Calculated properties

monoclinic O5SbTa (Pm) by PET-OMat-S (machine-learned potential) (remark: without LO-TO splitting) -> maximum zone-center phonon frequency (no LO-TO splitting) 857 cm^-1
rhombohedral CSi3 (R3m), uniaxial strain ∥ [0001]: -3% by GFN1-xTB (tight binding) (remark: doubtful: it relaxed to a cell whose proportions differ from the given one's by over 8%; without LO-TO splitting) -> maximum zone-center phonon frequency (no LO-TO splitting) 676 cm^-1